Calculated properties

near-interface N vacancy in Si3N4/Si(111), 0.8 Å into the amorphous Si3N4 from interface 1, at a site bonded to 3 Si | TASK (remark: one site in one model; shallow levels aren't counted) | stable charge state at the Si VBM 1 e | stable charge state with the Fermi level at the conduction band minimum of Si -1 e
gaseous PH2(OEt), name: ethoxyphosphine | binary-encounter-Bethe (BEB) theory on G0W0 levels//ωB97X-D3(BJ) (remark: not checked against measurements) | electron collisional ionisation rate coefficient in a Maxwellian plasma with kT_e = 2 eV 2.5e-16 m³/s | electron collisional ionisation rate coefficient in a Maxwellian plasma with kT_e = 3 eV 2.1e-15 m³/s | electron collisional ionisation rate coefficient in a Maxwellian plasma with kT_e = 5 eV 1.5e-14 m³/s | electron collisional ionisation rate coefficient in a Maxwellian plasma with kT_e = 10 eV 7.9e-14 m³/s
clean rutile SnO2(110), ordered monolayer of the sulfonic acid C8H18O3S (R-SO3H → RSO3* + H*, R = octyl, H* on a surface anion), 3.11 molecules per nm², 2 per cell | optB88-vdW on rev-vdW-DF2 geometries (remark: this kind of calculation missed its lab check; sensitive to the slab's thickness; such changes were mostly too negative) | ΔWF upon coating (vacuum-level offset, band bending not included) -1.28 eV
clean InSb(110), neutral N atom on Sb's site, 1.80 nm² cell | r2SCAN+rVV10 | Bader charge of N in the topmost layer -1.43 e | N Bader charge, second atomic layer -1.44 e | Bader charge of N in the third atomic layer -1.42 e | q(N), Bader, 4th atomic layer -1.42 e | QTAIM charge of the N atom in the sixth atomic layer -1.42 e
clean wurtzite ZnO(10-10), ordered monolayer of the carboxylic acid C5H10O2 (R-COOH → RCOO* + H*, R = butyl, H* on a surface anion) | r2SCAN+rVV10 on rev-vdW-DF2 geometries (remark: not checked against measurements; a small difference, which magnifies errors) | differential reaction energy per molecule from 2.98 to 3.98 molecules/nm² (negative = favorable) -1.6 eV | differential reaction energy per molecule from 3.98 to 4.47 molecules/nm² (negative = favorable) -1.3 eV
InP, Os replacing In (Os_In), in its lowest form at each charge | DD-r2SCAN | lowest principal elastic dipole moment at charge 0 (positive sign: defect expands the lattice) -9.1 eV | intermediate principal elastic dipole component, charge 0 (sign convention: positive = expansive) -8.8 eV | largest principal value of the elastic dipole tensor in charge state 0 (positive for lattice expansion) -3.7 eV
AlN, S replacing N paired with Be replacing Al (S_N–Be_Al), in its lowest form at each charge | r2SCAN (remark: not checked against measurements) | relaxation volume of the defect with charge 0 6.9 Å^3 | slope of the defect formation energy versus biaxial strain in the (001) plane (tensile positive) for charge state 0 -142 meV/% | strain derivative of the defect formation energy for uniaxial stress along [100] (tensile strain positive), charge state 0, minimum over defect orientations -59 meV/% | strain derivative of the defect formation energy for uniaxial stress along [100] (tensile strain positive), charge state 0, maximum over defect orientations -34 meV/%
CH3CHCH* → CH3CCH* + H* on Si/Ti-terminated Ti5Si3(0001) | harmonic transition-state theory on rev-vdW-DF2 (remark: this method missed its lab check on barriers; the program warned about an electronic state; no saddle, as the path falls straight to the products) | lg(k_fwd/s⁻¹) at 200 °C 12.5 | lg(k_fwd/s⁻¹) at 300 °C 12.5 | lg(k_fwd/s⁻¹) at 400 °C 12.4 | base-10 logarithm of the per-site reverse rate constant in s⁻¹ at 300 °C and unit coverages -4.5
gas-phase dissociation MgCp(iPr)⁻ → Mg(iPr) + Cp⁻ | ωB97M-V//ωB97X-D3(BJ) (remark: not checked against measurements; the ion is at best metastable) | dissociation energy at 0 K 1.70 eV
the reaction Cu(CH3NC(CH3)NCH2)* → Cu* + CH3NC(CH3)NCH2* on Al/Cu-terminated η2-CuAl(001) (axes b < c < a) | harmonic transition-state theory on RPBE//rev-vdW-DF2 | lg(k_fwd/s⁻¹) at 200 °C 7.6 | lg(k_fwd/s⁻¹) at 300 °C 8.5 | lg(k_fwd/s⁻¹) at 400 °C 9.2 | base-10 logarithm of the per-site reverse rate constant in s⁻¹ at 300 °C and unit coverages 5.2
C-type Sc2O3, H interstitial (H_i), net spin 1 μB at charge 0 and 0 μB at charge -1 | r2SCAN (remark: one charge is never the lowest (negative U); such barriers missed their lab check, and real ones can be far lower) | classical thermal barrier for electron capture from the 1D configuration-coordinate model, starting charge state 0 0.36 eV | nonradiative electron capture barrier in the Marcus approximation, charge state 0 before capture 0.45 eV | Marcus barrier for valence-band hole capture by the -1 charge state 0.00 eV
freestanding 1T-HfSe2 monolayer with one N adatom | HSE06 (remark: the same atoms are lower as another defect; such values missed their lab check) | transition level ε(+/0) measured from the VBM 0.42 eV | transition level ε(+/0) measured down from the CBM 0.95 eV | position of the +1/0 defect transition level relative to E_vac -5.72 eV
sublimation 1/2 Hf2(C7H17N2O)2(OEt)6(s) → HfC13H32N2O4(g) (C7H17N2O has SMILES CN(C)CC([O-])CN(C)C), molecular crystal, space group P-1, 2 formula units per primitive cell, hypothetical packing copied from the Ti analogue, an ordered model of a disordered crystal | r2SCAN+rVV10//rev-vdW-DF2 (remark: the same calculation in rev-vdW-DF2 missed its lab check on differences between like compounds) | static energy of sublimation ΔE_sub, phonons and molecular vibrations excluded 190.4 kJ mol⁻¹ | Δ_subH at 298 K (approximated by static Δ_subE − 2RT) 185.5 kJ mol⁻¹
P impurity at the fcc-Cu Σ13(431)[-111] STGB, one solute atom per 0.98 nm² | PBEsol (remark: the same calculation in r2SCAN missed its lab check) | energy change on moving the solute from a substitutional site in bulk Cu to the most stable segregation site -0.83 eV
adsorbate-free (100) surface of Si0.5Ge0.5 with p(2×2)-ordered tilted dimers, Cl atom (bonded to Si of the surface) of reacted SiCl4 (split into Cl3Si (on Ge) and Cl (on Si)), coverage 0.82 per nm² | PBEsol ΔSCF on r2SCAN+rVV10 geometries (remark: its lab check passed, but had no case like this; one random arrangement of the alloy; other products may be lower) | Cl 2p3/2 binding energy (referenced to the vacuum level of the adsorbate-free surface, calibrated to one measured line) 203.81 eV
polar orthorhombic (Pca21) Hf0.5Zr0.5O2 with Y on 6.25% of the cation sites and W on 3.12% of the cation sites, stress-free, one quasi-random Zr15Hf14Y2WO64 cell, lowest unconstrained path found for polarization reversal in 32 formula units | r2SCAN+rVV10 (remark: not checked against measurements; the saddle is unconfirmed) | ΔE_sw (switching barrier) 35.5 meV per formula unit